First-principles data

formula	space group	system	method	work function Φ [eV]
Re3Pd	P63/mmc	(0001) surface	r2SCAN meta-GGA	5.32
Mo13V2	P-1, triclinic	(221) surface plane	r2SCAN meta-GGA	4.54